the reaction CH3CH2I* → CH3CHI* + H* on Rh(111) precovered with 1.9 acac per nm², 1.57 nm² cell, acac: acetylacetonate | rev-vdW-DF2 (remark: not checked against measurements) | reaction energy for separately adsorbed reactants and products 0.05 eV
otherwise H-terminated Si(110), reaction Ga(CH3)2* + H* → GaCH3* + CH4(g) (elimination from an adsorbed fragment; the group's CH3 leaves with the other site's H, and its Ga atom bonds to that site) at two bonded surface atoms (Si-Ga(CH3)2 and Si-H), 1.25 nm² cell | rev-vdW-DF2//r²SCAN+rVV10 (remark: not checked against measurements) | E(separated products) − E(initial state) 0.90 eV | reaction energy with the products still adsorbed 0.78 eV | desorption energy of the gas-phase product 0.13 eV
P(CH$_{3}$)$_{3}$(ads) → P(CH$_{3}$)$_{2}$(ads) + CH$_{3}$(ads) on η2-phase CuAl(001), Al/Cu-terminated, Miller indices referred to axes b < c < a | RPBE//rev-vdW-DF2 (remark: not checked against measurements) | reaction energy for separately adsorbed reactants and products -0.58 eV
the reaction Si3H8* → SiH3SiH2SiH2* + H* on Si-terminated tetragonal WSi2(112) precovered with 14.5 Si per nm², 1.24 nm² cell | r²SCAN+rVV10//rev-vdW-DF2 (remark: not checked against measurements; the surface itself rearranges; the layer rearranges into a lower form than its reference; an adsorbed state may be short-lived; the search may have missed a lower arrangement of the layer) | reaction energy for separately adsorbed reactants and products -1.37 eV
detachment of acac from SiH in SiHOC(CH$_{3}$)(CHC(CH$_{3}$)(O))* on Ir(100), with both fragments remaining adsorbed, acac: acetylacetonate | RPBE//rev-vdW-DF2 (remark: not checked against measurements) | reaction energy for separately adsorbed reactants and products -0.63 eV
amorphous Y2O3, reaction Y-O + H2 → Y-H + H-O of one molecule with one Y-O bond, at one 2.29 Å bond picked for a low transition state, with the attacked Y bonded to 6 O, and the leaving O to 3 Y at angles of 104° and 151° to the bond | PBE0-D3(BJ) on r²SCAN+rVV10 geometries (remark: the same calculation in r2SCAN+rVV10 missed its lab check on reaction energies; a learned potential made the glass; other bonds change too; the search is unsure in glasses with a metal; the attacked bond doesn't fully break) | energy of reaction from the separated gas molecule and glass, negative when energetically favored -0.24 eV
elementary step SiHI$_{3}$* + * → SiHI$_{2}$* + I* on Mo$_{5}$Si$_{3}$(110) with Si termination | r²SCAN+rVV10//rev-vdW-DF2 (remark: not checked against measurements) | reaction energy for separately adsorbed reactants and products -2.42 eV
5-coordinate surface site on α-AlF$_{3}$(01$\bar{1}$2), ligand transfer F* + AlCl(CH3)2 → Cl* + AlF(CH3)2, which hands Cl to a top Al atom (originally bonded to 5 F; already with 2 Cl in place of as many F), 1.92 nm² cell | rev-vdW-DF2//r²SCAN+rVV10 (remark: not checked against measurements; other bonds change too) | energy change from the separated reactants to the products as adsorbed, desorption not included -0.62 eV
amorphous SiO2 of low density, reaction Si-O + H2 → Si-H + H-O of one molecule with one Si-O bond, at one 1.61 Å bond picked as typical, with the attacked Si bonded to 4 O, and the leaving O to 2 Si at an angle of 125° to the bond | r²SCAN on r²SCAN+rVV10 geometries (remark: the same calculation in r2SCAN+rVV10 missed its lab check on reaction energies; the glass is a bond-switching model) | energy of reaction from the separated gas molecule and glass, negative when energetically favored 1.82 eV
reaction Al(iPr-amd)* → Al* + iPr-amd* on Al-terminated Ni2Al3(10-11), iPr-amd: N,N'-diisopropylacetamidinate | r²SCAN+rVV10//rev-vdW-DF2 (remark: this method puts whole depositions too far uphill) | reaction energy for separately adsorbed reactants and products -0.72 eV
cleavage of adsorbed SiHCl$_{3}$ to adsorbed SiHCl$_{2}$ plus adsorbed Cl on Ni/Si-terminated NiSi(111) precovered to 1.9 dmap per nm², 1.54 nm² cell, dmap: 1-dimethylamino-2-propoxide | r²SCAN+rVV10//rev-vdW-DF2 (remark: not checked against measurements; the layer has a lower arrangement that the search missed) | reaction energy for separately adsorbed reactants and products -1.74 eV
dissociation of adsorbed CCO to adsorbed CO and C on the Mo(321) surface with atomic oxygen preadsorbed at a coverage of 18.9 nm⁻², 1.11 nm² cell | rev-vdW-DF2 (remark: not checked against measurements; the surface itself rearranges; the layer rearranges into a lower form than its reference; an adsorbed state may be short-lived; the layer rearranges into a higher form than its reference, and a lower one may exist; the layer has a lower arrangement that the search missed; may include a further rebuilding of the surface) | reaction energy for separately adsorbed reactants and products -2.17 eV
SiF2I2* → SiFI2* + F* on Si-terminated HfSi(210) (b < c < a) | optB88-vdW//rev-vdW-DF2 (remark: not checked against measurements; an adsorbate has partly split) | reaction energy for separately adsorbed reactants and products -0.91 eV
reaction AlH(MeCp)* → AlH* + (MeCp)* on Al-terminated D023-ZrAl3(110) | r²SCAN+rVV10//rev-vdW-DF2 (remark: this method puts whole depositions too far uphill) | reaction energy for separately adsorbed reactants and products 0.21 eV
Si$_{3}$H$_{8}$* scission to SiH$_{3}$SiHSiH$_{3}$* + H* on Si-terminated PtSi (011) (axis convention b < a < c) precovered by 6.3 Cl nm⁻², 1.58 nm² cell | optB88-vdW//rev-vdW-DF2 (remark: not checked against measurements; the surface itself rearranges) | reaction energy for separately adsorbed reactants and products 0.27 eV
reaction Al(CH3CH(CH2)CH3)2(dmap)* → Al(CH3CH(CH2)CH3)2* + dmap* on Al-terminated NiAl(100), dmap: 1-dimethylamino-2-propoxide | rev-vdW-DF2 (remark: this method puts whole depositions too far uphill) | reaction energy for separately adsorbed reactants and products -0.09 eV
a-GeSe, reaction Ge-Ge + H2S → Ge-SH + H-Ge of one molecule with one Ge-Ge bond, at one 2.6 Å bond picked for a low transition state, with the attacked Ge bonded to 2 Se and 1 Ge, and the leaving Ge to 2 Se and 2 Ge at angles of 103°, 110° and 127° to the bond | r²SCAN on r²SCAN+rVV10 geometries (remark: the same calculation in r2SCAN+rVV10 missed its lab check on reaction energies; a learned potential made the glass; other bonds change too; includes a lasting rearrangement of the glass) | energy of reaction from the separated gas molecule and glass, negative when energetically favored 0.86 eV
reaction dmbd* → CH3C(CH)C(CH2)CH3* + H* on Al/Ru-terminated RuAl(110), dmbd: 2,3-dimethylbutadiene | r²SCAN+rVV10//rev-vdW-DF2 (remark: not checked against measurements; the slab's lower magnetic state isn't used) | reaction energy for separately adsorbed reactants and products -0.32 eV
the reaction Hf(NH)I4* → HfI4* + NH* on Hf/N-terminated HfN(100) | RPBE//rev-vdW-DF2 (remark: this method puts whole depositions too far uphill) | reaction energy for separately adsorbed reactants and products 0.88 eV
elementary step SiH$_{4}$* → SiH$_{3}$* + H* on F-covered Ru(0001) with 11.8 preadsorbed F atoms per nm², 1.02 nm² cell | rev-vdW-DF2 (remark: not checked against measurements; an adsorbed state may be short-lived) | reaction energy for separately adsorbed reactants and products -0.01 eV
β-Si$_{3}$N$_{4}$(0001) surface with 6.0 NH$_{2}$ groups and 6.0 NH groups per nm², etch step (*N)ZrF3 + HCl(g) → *NH + ZrClF3(g) (HCl breaking the last Zr-N back bond; once the site has reacted with 2 HF; Zr in place of the reacting Si atom; the site also has a dative bond to *NH2), 1.50 nm² cell | HSE06-D3(BJ)//r²SCAN+rVV10 (remark: not checked against measurements) | E$_{rxn}$ (non-interacting products minus non-interacting reactants) 0.69 eV
elementary step CF$_{2}$C(O)CHC(CF)O* → CC(O)CHC(CF$_{2}$)O* + F* on the Al/Cu-terminated θ-CuAl$_{2}$(101) surface | RPBE//rev-vdW-DF2 (remark: not checked against measurements) | reaction energy for separately adsorbed reactants and products -2.06 eV
amorphous Ta$_{2}$O$_{5}$ with 4.7 OH groups per square nanometer, reaction O-H* + O-AlMe(OiPr)* → (O)2Al(OiPr)* + CH4 (later ligand exchange; following O-H* + AlMe2(OiPr) → O-AlMe(OiPr)* + CH4; the grafted Al is bonded to one O and one OH of the surface), 1.27 nm² cell | rev-vdW-DF2//r²SCAN+rVV10 (remark: not checked against measurements; may be largely strain; one patch of a glass that a learned potential made) | net reaction energy to the desorbed, separated products -0.35 eV | ΔE$_{rxn}$ (adsorbed products, before desorption) -0.52 eV | desorption energy of the gaseous product 0.17 eV
4H-SiC(0001), with one H on each top Si atom, etch step (*C)3Si• + ClF3(g) → (*C)3SiF + ClF2(g) (the dangling bond taking F from ClF3), 0.98 nm² cell | r²SCAN+rVV10 (remark: not checked against measurements; a structure isn't fully relaxed; on the hexagonally stacked one of this polytype's two terraces) | E$_{rxn}$ (non-interacting products minus non-interacting reactants) -4.56 eV
a-CaMgSi$_{2}$O$_{6}$, reaction Ca-O + NH3 → Ca-NH2 + H-O of one molecule with one Ca-O bond, lowest found in a search over such bonds | r²SCAN on r²SCAN+rVV10 geometries (remark: the same calculation in r2SCAN+rVV10 missed its lab check on reaction energies; a learned potential made the glass; the search is unsure in glasses with a metal; the attacked bond doesn't fully break) | energy of reaction from the separated gas molecule and glass, negative when energetically favored 0.70 eV
H-transfer step from adsorbed CCHCHO to the Pt(111) surface, CCHCHO* → CCHCO* + H* | RPBE//rev-vdW-DF2 (remark: not checked against measurements) | reaction energy for separately adsorbed reactants and products -0.38 eV
reaction RuCl4* + Si* → RuCl3* + SiCl* on Ru/Si-terminated CsCl-type RuSi(110) precovered with 14.4 Si per nm², 0.97 nm² cell | RPBE//rev-vdW-DF2 (remark: this method puts whole depositions too far uphill; the surface itself rearranges; an adsorbed state may be short-lived; the layer rearranges into a higher form than its reference, and a lower one may exist) | reaction energy for separately adsorbed reactants and products -1.92 eV
clean (110) surface of GaAs, reaction Ga(CH3)3(g) → Ga(CH3)2* + CH3* (dissociative adsorption; Ga(CH3)2 goes to the As atom and CH3 to the Al atom) at two bonded surface atoms (bare Al and bare As), 1.35 nm² cell | r²SCAN+rVV10 (remark: not checked against measurements) | E(product) − E(separated reactants) -1.69 eV
bond-breaking step that turns adsorbed CH$_{2}$N(CH$_{2}$)CH$_{2}$CH$_{2}$N into adsorbed CH$_{2}$N(CH)CH$_{2}$CH$_{2}$N plus hydrogen adatom on Co/Si-terminated CoSi$_{2}$(110) | optB88-vdW//rev-vdW-DF2 (remark: not checked against measurements) | reaction energy for separately adsorbed reactants and products 0.12 eV
otherwise H-saturated Ge(001)(2×1), reaction SiCl3* + H* → SiCl2* + HCl(g) (elimination from an adsorbed fragment; the group's Cl leaves with the other site's H, and its Si atom bonds to that site) at the two atoms of one dimer (Ge-SiCl3 and Ge-H), 2.56 nm² cell | RPBE//r²SCAN+rVV10 (remark: not checked against measurements) | net reaction energy to the desorbed, separated products 1.56 eV | ΔE$_{rxn}$ (adsorbed products, before desorption) 1.68 eV | desorption energy of the gaseous product -0.12 eV
hydroxylated α-Al$_{2}$O$_{3}$ (0001) with a bridging OH density of 15.3 nm⁻², reaction OH* + N2H4 → NHNH2* + H2O (surface group's replacement), 1.37 nm² cell | HSE06-D3(BJ)//r²SCAN+rVV10 (remark: not checked against measurements; the product isn't quite the equation's) | E$_{rxn}$ (non-interacting reactants to non-interacting products) 2.88 eV | net energy change for adsorption plus surface reaction, starting from separated reactants and excluding product desorption 2.15 eV | desorption energy of the gas-phase product 0.73 eV
the reaction Sc(acac)2* → Sc(CH3C(O)CHC(CH2)O)(acac)* + H* on Sc/Si-terminated ScSi(010) (axes c < a < b), acac: acetylacetonate | r²SCAN+rVV10//rev-vdW-DF2 (remark: this method puts whole depositions too far uphill) | reaction energy for separately adsorbed reactants and products -0.47 eV